Q: What does PET-MAD-S 1.6 (machine-learned potential) give for a neutral Cu vacancy (site 1 of 3) in Au<sub>3</sub>Cu<sub>5</sub> [Cmmm, #65] (supercell of 32 atoms, under copper-rich conditions)?
A: The energy of formation is 1.00 eV.

Task: estimate the r2SCAN result for a neutral S vacancy (site 2 of 2) in Ge7S2Se3Te2 [Cm] (42-atom cell, from the pure elements).
Answer: energy of formation 1.77 eV

Q: What does BEEF-vdW give for a neutral Ga vacancy (site 1 of 3) in Y<sub>2</sub>CoNi<sub>3</sub>Ga<sub>4</sub> [P-4m2, #115] (30-site supercell, all Δμ = 0 relative to the elemental phases) (remark: doubtful: it includes the strain energy of another functional's geometry)?
A: The energy of formation is 1.00 eV.

Q: What does N12 give for a neutral O interstitial in L10 CoNi [P4/mmm] (32-atom cell, Co-rich) (remark: doubtful: it includes the strain energy of another functional's geometry)?
A: The energy of formation is 0.05 eV.